{"compound": "Al₃NiZr₃Si₂", "space_group": "#189", "method": "r2SCAN", "formation energy [eV atom⁻¹]": -0.8}
{"compound": "Lu4B3C4", "space_group": "C2/m", "method": "r2SCAN", "formation energy [eV atom⁻¹]": -0.6}
{"compound": "NbLu₂LiO₆", "space_group": "#146", "method": "r²SCANh", "formation energy [eV atom⁻¹]": -3.3}
{"compound": "Be₅K₂H₁₂", "space_group": "#1", "system": "non-spin-polarized", "method": "r2SCAN", "formation energy [eV atom⁻¹]": -0.2}
{"compound": "HfScCsO₄", "space_group": "#2", "method": "r2SCAN", "formation energy [eV atom⁻¹]": -3.4}
{"compound": "CuBS₂", "space_group": "#21", "method": "PBEsol", "formation energy [eV atom⁻¹]": -0.4}
{"compound": "MgCaCs₂F₆", "space_group": "#225", "method": "r²SCAN0", "formation energy [eV atom⁻¹]": -3.7}
{"compound": "monoclinic HfO2", "space_group": "P21/c", "method": "PBE", "formation energy [eV atom⁻¹]": -3.5, "experiment": "formation enthalpy -1144.7 kJ/mol (monoclinic, 298 K)"}